anatase TiO2 with 2 B for Ti and 1 O vacancy in 12 formula units, lowest arrangement found, stress-free, space group P1, the ideal anatase cell's axes a ≤ b by PBEsol on r²SCAN+rVV10 geometries (remark: not checked against measurements) -> mean Z*aa(B) 3.01 e, bb component of the Born effective charge tensor averaged over B sites 2.79 e, mean Z*cc(B) 2.84 e, mean Z*aa(Ti) 6.01 e, bb component of the Born effective charge tensor averaged over Ti sites 5.91 e, mean Z*cc(Ti) 5.32 e